{"formula": "amorphous InGaZnO4", "case": "O atom (bonded to 1 In, 1 Ga and 1 Zn; to 1 In, 1 Ga and 2 Zn without the defect; 1.86 Å from the defect) at interstitial H (charge -1; as a hydroxyl; nearest metals Ga at 2.2 Å, Zn at 2.4 Å, Ga at 2.4 Å, In at 2.9 Å and Ga at 3.0 Å)", "xc": "HSE06 on r2SCAN geometries", "remark": "such values missed their lab check; a learned potential made the glass; metals trap two of the electrons, and in HSE06 such forms are almost never as stable as charge +1; includes a lasting rearrangement of the glass", "quadrupole coupling C_Q of ¹⁷O [MHz]": 4.60}